{"compound": "Al3GaBAs5", "space_group": "Imm2", "method": "PBEsol", "calculated lowest direct bandgap [eV]": 0.688}